Calculated properties

formula	space group	functional	result
triclinic (NH<sub>4</sub>)<sub>2</sub>Cu<sub>2</sub>P<sub>6</sub>O<sub>18</sub>·8H<sub>2</sub>O	P-1, No. 2	r²SCAN+rVV10	spacing between the uppermost valence band and the next one of like spin 0.24 eV; energy distance to the opposite-spin VBM 0.65 eV
PbMn3Br8	R-3m	r²SCAN+U+rVV10	spacing between the uppermost valence band and the next one of like spin 0.05 eV
VO2	P-1	r²SCAN+U	spacing between the uppermost valence band and the next one of like spin 0.01 eV
orthorhombic LaCuNb<sub>2</sub>O<sub>7</sub>Cl	Pbam, No. 55	r2SCAN meta-GGA	spacing between the uppermost valence band and the next one of like spin 0.00 eV